First-principles data

Compound; System; Method; Remark; Result
the reaction Ru(C2H5)Cp(CO)2* → Ru(C2H5)Cp(CO)* + CO* on Ru(0001) precovered with 5.0 O per nm²; 1.59 nm² cell; harmonic transition-state theory on optB88-vdW//rev-vdW-DF2; "the same calculation in rev-vdW-DF2 missed its lab check on clean surfaces' barriers; may be too fast, as any rise to the separated fragments isn't counted"; "log10(k1/s⁻¹), forward step, T = 200 °C 12.2; log10(k1/s⁻¹), forward step, T = 300 °C 12.4; log10(k1/s⁻¹), forward step, T = 400 °C 12.4; decadic logarithm of the reactive sticking coefficient at 300 °C in the absence of blocking by the layer 0.0"
*IrH(CO)4 → *Ir(CO)4 + *H on NH*-precovered Ir(111), 5.8 NH* nm⁻²; 1.03 nm² cell; harmonic transition-state theory on RPBE//rev-vdW-DF2; "the layer rearranges into a higher form than its reference, and a lower one may exist; an adsorbed state may be short-lived; may be too fast, as any rise to the separated fragments isn't counted"; "log10(k1/s⁻¹), forward step, T = 200 °C 12.4; log10(k1/s⁻¹), forward step, T = 300 °C 12.6; log10(k1/s⁻¹), forward step, T = 400 °C 12.7"
reaction Rh(EtCp)(cod)* + O* → Rh(cyclo[CCH2CH2CHCHCH2CH2CH])(EtCp)* + OH* on Rh(211) precovered with 7.9 O per nm²; 1.78 nm² cell, cod: 1,5-cyclooctadiene; harmonic transition-state theory on rev-vdW-DF2; "this method missed its lab check on clean surfaces' barriers; the layer rearranges into a higher form than its reference, and a lower one may exist; the barrier may be too high, as the path starts above the reactants' lowest state; the surface itself rearranges; may be too fast, as any rise to the separated fragments isn't counted"; "log10 of the site-normalized forward rate constant in s⁻¹ at unit coverages, 200 °C -4.0; log10 of the site-normalized forward rate constant in s⁻¹ at unit coverages, 300 °C -1.0; log10 of the site-normalized forward rate constant in s⁻¹ at unit coverages, 400 °C 1.0"
reaction Al(CH3CH(CH2)CH3)3* + CuCl* → Al(CH3CH(CH2)CH3)3Cl* + Cu* on Al/Cu-terminated η2-CuAl(001) (axes b < c < a); -; harmonic transition-state theory on optB88-vdW//rev-vdW-DF2; "the same calculation in rev-vdW-DF2 missed its lab check on barriers; a pose with a barely broken bond is lower; only an estimate, as no saddle converged"; "log10 of the site-normalized forward rate constant in s⁻¹ at unit coverages, 200 °C -5.1; log10 of the site-normalized forward rate constant in s⁻¹ at unit coverages, 300 °C -2.1; log10 of the site-normalized forward rate constant in s⁻¹ at unit coverages, 400 °C 0.0"
the reaction CH3NHC* → CH2NHC* + H* on Co/Si-terminated CoSi2(110); -; harmonic transition-state theory on RPBE//rev-vdW-DF2; -; "log10(k1/s⁻¹), forward step, T = 200 °C -2.0; log10(k1/s⁻¹), forward step, T = 300 °C 0.4; log10(k1/s⁻¹), forward step, T = 400 °C 2.2; 300 °C reverse rate constant per site at unit coverages, log10(k/s⁻¹) 5.8"
elementary step CH3CHCH2* + * → CH2CHCH2* + H* on NiAl(100) with Al termination; -; harmonic transition-state theory on RPBE//rev-vdW-DF2; -; "log10(k1/s⁻¹), forward step, T = 200 °C 2.8; log10(k1/s⁻¹), forward step, T = 300 °C 4.6; log10(k1/s⁻¹), forward step, T = 400 °C 5.8; 300 °C reverse rate constant per site at unit coverages, log10(k/s⁻¹) 2.5; log10 of the reaction probability per gas-surface collision at 300 °C -4.4"
the reaction Mo(C6H6)* → Mo(cyclo[CCHCHCHCHCH])* + H* on Mo(321); -; harmonic transition-state theory on RPBE//rev-vdW-DF2; "an adsorbate's ring lies on the surface, and has nearly left its metal; the barrier may be too low, as DFT didn't follow the whole path"; "log10(k1/s⁻¹), forward step, T = 200 °C 5.8; log10(k1/s⁻¹), forward step, T = 300 °C 7.2; log10(k1/s⁻¹), forward step, T = 400 °C 8.1; 300 °C reverse rate constant per site at unit coverages, log10(k/s⁻¹) 2.9"
reaction Al(CH3)2Cl* → Al(CH3)2* + Cl* on Al-terminated RuAl(100) precovered with 1.9 tmm per nm²; 1.07 nm² cell, tmm: trimethylenemethane; harmonic transition-state theory on r2SCAN+rVV10//rev-vdW-DF2; "the same calculation in rev-vdW-DF2 missed its lab check on clean surfaces' barriers; the barrier may be too high, as the path starts above the reactants' lowest state; the program warned about an electronic state; may be too fast, as any rise to the separated fragments isn't counted"; "log10(k1/s⁻¹), forward step, T = 200 °C 3.4; log10(k1/s⁻¹), forward step, T = 300 °C 4.9; log10(k1/s⁻¹), forward step, T = 400 °C 5.9; decadic logarithm of the reactive sticking coefficient at 300 °C in the absence of blocking by the layer 0.0"
elementary step PF3* + * → PF2* + F* on Mo5Si3(110) with Si termination; -; harmonic transition-state theory on r2SCAN+rVV10//rev-vdW-DF2; the same calculation in rev-vdW-DF2 missed its lab check on barriers; "log10(k1/s⁻¹), forward step, T = 200 °C 2.8; log10(k1/s⁻¹), forward step, T = 300 °C 4.5; log10(k1/s⁻¹), forward step, T = 400 °C 5.7; 300 °C reverse rate constant per site at unit coverages, log10(k/s⁻¹) -4.6; log10 of the reaction probability per gas-surface collision at 300 °C -0.2"
elementary step SiCl2* → SiCl* + Cl* on NiSi(111) (Ni/Si termination) precovered with 3.5 Cl nm⁻²; 1.16 nm² cell; harmonic transition-state theory on r2SCAN+rVV10//rev-vdW-DF2; "the same calculation in rev-vdW-DF2 missed its lab check on clean surfaces' barriers; the saddle has no imaginary mode on a rigid slab; the surface itself rearranges"; "log10(k1/s⁻¹), forward step, T = 200 °C 10.6; log10(k1/s⁻¹), forward step, T = 300 °C 10.9; log10(k1/s⁻¹), forward step, T = 400 °C 11.2; 300 °C reverse rate constant per site at unit coverages, log10(k/s⁻¹) 4.6"
the reaction HF* → F* + H* on Si-terminated TaSi2(10-12) precovered with 19.6 F per nm²; 1.53 nm² cell; harmonic transition-state theory on RPBE//rev-vdW-DF2; "the surface itself rearranges; the layer rearranges into a lower form than its reference; the layer has a lower arrangement that the search missed; counts from the reactant's rearranged layer; the top may be too high, as its layer is in a higher form than the reactant's; may include a further rebuilding of the surface; a lower path, on which other bonds change too, may exist"; "log10(k1/s⁻¹), forward step, T = 200 °C -10.6; log10(k1/s⁻¹), forward step, T = 300 °C -6.5; log10(k1/s⁻¹), forward step, T = 400 °C -3.6"
adsorbed CCCHCCF2 → adsorbed CCCHCCF + adsorbed F on θ-CuAl2(101) with Al/Cu termination; -; harmonic transition-state theory on r2SCAN+rVV10//rev-vdW-DF2; "the same calculation in rev-vdW-DF2 missed its lab check on barriers; the saddle has no imaginary mode on a rigid slab"; "log10(k1/s⁻¹), forward step, T = 200 °C 6.9; log10(k1/s⁻¹), forward step, T = 300 °C 7.8; log10(k1/s⁻¹), forward step, T = 400 °C 8.5; 300 °C reverse rate constant per site at unit coverages, log10(k/s⁻¹) -7.3"